{"compound": "ordered Mo0.75W0.25Se2", "space_group": "Pmm2", "system": "ε_biax = -0.75% in the (010) plane", "method": "GFN1-xTB (tight binding)", "cell volume per atom [Å³/atom]": 19.5}
{"compound": "intermetallic CdAl", "space_group": "R-3m", "method": "r2SCAN", "N(E) within ~0.2 eV of E_F [states/eV per atom]": 0.304}